Simulation summary

CCSD(T)//ωB97X-D3(BJ) gives gas-phase In(SH)₃ fragmentation yielding In(SH)₂ and SH (remark: not checked against measurements) an energy required to break the bond at T = 0 K of 3.06 eV.
CCSD(T)//ωB97X-D3(BJ) predicts that the gas-phase dissociation MoSCl → MoCl + S (remark: not checked against measurements; some of this molecule's thresholds have a large triples correction) has an energy required to break the bond at T = 0 K of 4.50 eV.
r2SCAN-D4//ωB97X-D3(BJ) gives the dissociation of ScHCl₂ into ScCl₂ and H in the gas phase (remark: not checked against measurements) an energy required to break the bond at T = 0 K of 2.98 eV.
ωB97M-V//ωB97X-D3(BJ) gives gas-phase W(CO)₄(N₂) fragmentation yielding W(CO)₄ and N₂ (remark: not checked against measurements) an energy required to break the bond at T = 0 K of 0.95 eV.
ωB97M-V//ωB97X-D3(BJ) predicts that gas-phase FeBr₂(CO) fragmentation yielding FeBr₂ and CO (remark: not checked against measurements) has an energy required to break the bond at T = 0 K of 0.50 eV.
r2SCAN-D4//ωB97X-D3(BJ) gives the reaction Ag(CO)(g) → Ag(g) + CO(g) (remark: not checked against measurements) an energy required to break the bond at T = 0 K of 0.19 eV.
PBE0-D3(BJ)//ωB97X-D3(BJ) gives the gas-phase dissociation RhCp(PH3) → RhCp + PH3 (remark: not checked against measurements; a ground state's spin is unsure) an energy required to break the bond at T = 0 K of 1.61 eV.
r2SCAN-D4//ωB97X-D3(BJ) predicts that the gas-phase dissociation AlMe(PH3) → AlMe + PH3 (remark: not checked against measurements) has an energy required to break the bond at T = 0 K of 0.15 eV.
B2GP-PLYP-D3(BJ)//ωB97X-D3(BJ) gives the gas-phase dissociation SiEt2Cl2 → SiEtCl2 + C2H5 (remark: not checked against measurements) an energy required to break the bond at T = 0 K of 3.73 eV.
r2SCAN-D4//ωB97X-D3(BJ) predicts that the gas-phase dissociation WF5(OSiMe3) → WF5 + OSiMe3 (remark: not checked against measurements) has an energy required to break the bond at T = 0 K of 4.88 eV.
ωB97M-V//ωB97X-D3(BJ) predicts that the gas-phase dissociation SnH(NMe2) → Sn(NMe2) + H (remark: not checked against measurements) has an energy required to break the bond at T = 0 K of 2.72 eV.
PBE0-D3(BJ)//ωB97X-D3(BJ) gives the gas-phase dissociation CrO2Br2 → CrOBr2 + O (remark: not checked against measurements; the double hybrid and the other functionals disagree) an energy required to break the bond at T = 0 K of 3.60 eV.
B2GP-PLYP-D3(BJ)//ωB97X-D3(BJ) gives the gas-phase dissociation PdCl2(PMe3) → PdCl(PMe3) + Cl (remark: not checked against measurements) an energy required to break the bond at T = 0 K of 3.41 eV.
B2GP-PLYP-D3(BJ)//ωB97X-D3(BJ) predicts that gas-phase SnH(CF₃) fragmentation yielding SnH and CF₃ (remark: not checked against measurements) has an energy required to break the bond at T = 0 K of 2.32 eV.
CCSD(T)//ωB97X-D3(BJ) gives the dissociation of SiFClI into SiFI and Cl in the gas phase (remark: not checked against measurements) an energy required to break the bond at T = 0 K of 2.79 eV.
B2GP-PLYP-D3(BJ)//ωB97X-D3(BJ) predicts that the gas-phase dissociation ZrCl3(NEtMe) → ZrCl2(NEtMe) + Cl (remark: not checked against measurements) has an energy required to break the bond at T = 0 K of 5.10 eV.
CCSD(T)//ωB97X-D3(BJ) predicts that the dissociation of MnO₂F into MnO₂ and F in the gas phase (remark: not checked against measurements; some of this molecule's thresholds have a large triples correction; a ground state's spin is unsure; spin-contaminated) has an energy required to break the bond at T = 0 K of 4.60 eV.
r2SCAN-D4//ωB97X-D3(BJ) gives the dissociation of WOBr₃ into WOBr₂ and Br in the gas phase (remark: not checked against measurements; a ground state's spin is unsure) an energy required to break the bond at T = 0 K of 3.35 eV.
CCSD(T)//ωB97X-D3(BJ) gives the dissociation of InOBr into InO and Br in the gas phase (remark: not checked against measurements) an energy required to break the bond at T = 0 K of 2.82 eV.
ωB97M-V//ωB97X-D3(BJ) gives the dissociation of IrCl₂Br into IrClBr and Cl in the gas phase (remark: not checked against measurements) an energy required to break the bond at T = 0 K of 2.41 eV.
r2SCAN-D4//ωB97X-D3(BJ) predicts that the dissociation of AlCl₂(OH) into AlCl(OH) and Cl in the gas phase (remark: not checked against measurements) has an energy required to break the bond at T = 0 K of 4.93 eV.
CCSD(T)//ωB97X-D3(BJ) predicts that the gas-phase dissociation SiMe(OH) → SiMe + OH (remark: not checked against measurements) has an energy required to break the bond at T = 0 K of 5.25 eV.
ωB97M-V//ωB97X-D3(BJ) gives the gas-phase dissociation GaEt2 → GaEt + C2H5 (remark: not checked against measurements) an energy required to break the bond at T = 0 K of 1.19 eV.
PBE0-D3(BJ)//ωB97X-D3(BJ) gives the gas-phase dissociation HfCl2(OEt) → HfCl(OEt) + Cl (remark: not checked against measurements; the spin-orbit correction may lower a closed shell slightly too much) an energy required to break the bond at T = 0 K of 5.27 eV.
PBE0-D3(BJ)//ωB97X-D3(BJ) gives the gas-phase dissociation H3PO3 → PO(OH)2 + H (parent molecule: phosphonic acid) (remark: not checked against measurements) an energy required to break the bond at T = 0 K of 3.76 eV.
ωB97M-V//ωB97X-D3(BJ) gives the gas-phase dissociation TiCl4(SMe2) → TiCl3(SMe2) + Cl (remark: not checked against measurements) an energy required to break the bond at T = 0 K of 3.00 eV.
ωB97M-V//ωB97X-D3(BJ) gives gas-phase Rh(NH₂)(OAc)₂ fragmentation yielding Rh(OAc)₂ and NH₂ (remark: not checked against measurements) an energy required to break the bond at T = 0 K of 1.73 eV.
B2GP-PLYP-D3(BJ)//ωB97X-D3(BJ) predicts that the gas-phase dissociation HfEtCl2 → HfEtCl + Cl (remark: not checked against measurements; the spin-orbit correction may lower a closed shell slightly too much) has an energy required to break the bond at T = 0 K of 5.21 eV.
PBE0-D3(BJ)//ωB97X-D3(BJ) gives the gas-phase dissociation SiH2(NHtBu) → SiH2 + NHtBu (remark: not checked against measurements) an energy required to break the bond at T = 0 K of 3.34 eV.
ωB97M-V//ωB97X-D3(BJ) gives the gas-phase dissociation AlH(vinyl) → Al(vinyl) + H (remark: not checked against measurements) an energy required to break the bond at T = 0 K of 1.82 eV.
CCSD(T)//ωB97X-D3(BJ) predicts that the dissociation of TaI₅ into TaI₄ and I in the gas phase (remark: not checked against measurements) has an energy required to break the bond at T = 0 K of 1.81 eV.
CCSD(T)//ωB97X-D3(BJ) gives the gas-phase dissociation MeOH → OCH3 + H (parent molecule: methanol) (remark: not checked against measurements) an energy required to break the bond at T = 0 K of 4.44 eV.